cubic CaS (100) grown on defect chalcopyrite ZnAl2Se4 (001), coincidence cell 2 | r²SCAN+rVV10 | separation work: 0.633 J/m^2 | shortest interfacial contact distance: 2.40 angstrom | interface dipole potential: -2.54 eV